Computed values

Formula & Symmetry & Case & Theory & Remark & Result \\
\hline
Ag$_{7}$Al & P$\bar{1}$, no. 2 & - & GGA-PBEsol & without LO-TO splitting & highest zone-center phonon 206 cm-1 \\
Cs2TeO2F4 & I4/mmm & at 2 GPa & B3PW91 & - & calculated band gap 5.62 eV \\
TaNb$_{2}$BiO$_{10}$ & Cm, no. 8 & under 8 GPa pressure & r²SCAN & - & calculated smallest direct gap 1.885 eV \\
Ga$_{5}$N$_{3}$P$_{2}$ & R3m, no. 160 & -1.5% biaxial strain parallel to (0001) & BLYP & - & density of states within about 0.2 eV of the Fermi level 0.048 states/eV per atom \\
Rb$_{2}$LaBiS$_{4}$ & P2/m, no. 10 & under 2 GPa pressure & HSE06 & - & calculated smallest direct gap 2.966 eV \\
Cu$_{2}$MoI$_{6}$ & R$\bar{3}$, no. 148 & - & HSE06 & - & magnetic moment 0.22 μB/atom \\
Ba$_{2}$RuZnO$_{6}$ & Fm$\bar{3}$m, no. 225 & - & SevenNet-0 (machine-learned potential) & not the ground state; without LO-TO splitting & highest zone-center phonon 667 cm-1 \\
Na$_{3}$VTe$_{4}$ & I$\bar{4}$3m, no. 217 & - & HSE03 & - & calculated band gap 0.72 eV \\
W$_{3}$Si$_{4}$ & I4/mmm, no. 139 & - & r²SCAN & - & volume 13.7 Å³/atom \\
Y$_{2}$Mn$_{3}$NiSi$_{4}$ & P$\bar{4}$m2, no. 115 & - & LDA & doubtful & spin polarisation near the Fermi level -10.88 % \\
Al2GaPAs2 & Imm2 & +4.5% shear strain between [100] and [001] & GGA-PBEsol & - & static dielectric constant 12.3 \\
ZrNbCu$_{2}$Sn$_{4}$ & Cm, no. 8 & under 16 GPa pressure & r²SCAN & - & lattice constant a 16.80 Å; lattice constant b 5.599 Å; lattice constant c 8.821 Å; density 9.438 g/cm³; mean distance to the nearest neighbour 2.679 Å; shortest distance from Zr to its first shell of neighbours 2.868 Å \\